Formula  Space group  Theory  Result
K2Mn2CrO6  C2  r2SCAN+U shifted to the HSE06 gap  refractive index at long wavelengths 2.03; electronic permittivity 4.12; refractive index at 589 nm 2.11; birefringence at long wavelengths 0.291; birefringence at 589 nm 0.352; onset of direct absorption at 1 per μm 3.04 eV
C4H8N16O2  P-1  r2SCAN+rVV10 shifted to the HSE06 gap  refractive index at long wavelengths 1.95; electronic permittivity 3.79; refractive index at 589 nm 2.25; birefringence at long wavelengths 0.728; birefringence at 589 nm 1.369; onset of direct absorption at 1 per μm 2.52 eV
K3TaPoSe3  R3m, rhombohedral  r2SCAN+rVV10 shifted to the HSE06 gap  refractive index at long wavelengths 2.24; electronic permittivity 5.02; refractive index at 589 nm 2.47; birefringence at long wavelengths 0.036; birefringence at 589 nm 0.093; onset of direct absorption at 1 per μm 2.63 eV
C16H14N2O  P-1, triclinic  r2SCAN+rVV10 shifted to the HSE06 gap  refractive index at long wavelengths 1.79; electronic permittivity 3.20; refractive index at 589 nm 1.84; birefringence at long wavelengths 0.202; birefringence at 589 nm 0.228; Abbe number 19
magnesium iron fluoride MgFeF6  P-1, triclinic  r2SCAN+U shifted to the HSE06 gap  refractive index at long wavelengths 1.69; electronic permittivity 2.87; refractive index at 589 nm 1.79; birefringence at long wavelengths 0.248; birefringence at 589 nm 0.346; onset of direct absorption at 1 per μm 2.99 eV
strontium erbium molybdenum oxide Sr2ErMoO6  P21/c, monoclinic  r2SCAN+U shifted to the HSE06 gap  refractive index at long wavelengths 2.19; electronic permittivity 4.80; refractive index at 589 nm 1.69; birefringence at long wavelengths 0.038; birefringence at 589 nm 0.539; onset of direct absorption at 1 per μm 1.78 eV
V3O3(PO4)2  P21/c, monoclinic  r2SCAN+U shifted to the HSE06 gap  refractive index at long wavelengths 2.00; electronic permittivity 4.02; refractive index at 589 nm 2.11; birefringence at long wavelengths 0.187; birefringence at 589 nm 0.236; onset of direct absorption at 1 per μm 2.49 eV
cesium thallium vanadium chloride CsTl2VCl6  R-3, rhombohedral  r2SCAN+U+rVV10 shifted to the HSE06 gap  refractive index at long wavelengths 1.83; electronic permittivity 3.35; refractive index at 589 nm 1.87; birefringence at long wavelengths 0.018; birefringence at 589 nm 0.026; Abbe number 24
barium strontium vanadium sulfide BaSrVS4  P21/m, monoclinic  r2SCAN+rVV10 shifted to the HSE06 gap  refractive index at long wavelengths 2.57; electronic permittivity 6.60; refractive index at 589 nm 2.15; birefringence at long wavelengths 0.372; birefringence at 589 nm 0.610; onset of direct absorption at 1 per μm 1.45 eV
rubidium indium hydride Rb3InH6  Cmc21, orthorhombic  r2SCAN shifted to the HSE06 gap  refractive index at long wavelengths 1.62; electronic permittivity 2.64; refractive index at 589 nm 1.67; birefringence at long wavelengths 0.009; birefringence at 589 nm 0.011; Abbe number 19
PbCd(CO3)2  R-3  r2SCAN shifted to the HSE06 gap + SOC  refractive index at long wavelengths 1.85; electronic permittivity 3.42; refractive index at 589 nm 1.89; birefringence at long wavelengths 0.187; birefringence at 589 nm 0.202; Abbe number 32
C10H21ClCuN3Si  P-1  r2SCAN+rVV10 shifted to the HSE06 gap  refractive index at long wavelengths 1.67; electronic permittivity 2.79; refractive index at 589 nm 1.69; birefringence at long wavelengths 0.092; birefringence at 589 nm 0.101; Abbe number 43
RbBeScS3  Cmcm  r2SCAN shifted to the HSE06 gap  refractive index at long wavelengths 2.18; electronic permittivity 4.75; refractive index at 589 nm 2.29; birefringence at long wavelengths 0.142; birefringence at 589 nm 0.192; Abbe number 14
thallium lead cerium sulfide Tl2PbCeS4  P2/m, monoclinic  r2SCAN shifted to the HSE06 gap + SOC  refractive index at long wavelengths 3.03; electronic permittivity 9.16; refractive index at 589 nm 3.29; birefringence at long wavelengths 0.068; birefringence at 589 nm 0.144; onset of direct absorption at 1 per μm 1.11 eV
C18H13BrN2O2  Pc  r2SCAN+rVV10 shifted to the HSE06 gap  refractive index at long wavelengths 1.96; electronic permittivity 3.85; refractive index at 589 nm 2.11; birefringence at long wavelengths 0.482; birefringence at 589 nm 0.681; Abbe number 5.6
YbB4O7  Pmn21, orthorhombic  r2SCAN shifted to the HSE06 gap + SOC  refractive index at long wavelengths 1.73; electronic permittivity 3.01; refractive index at 589 nm 1.75; birefringence at long wavelengths 0.006; birefringence at 589 nm 0.007; Abbe number 67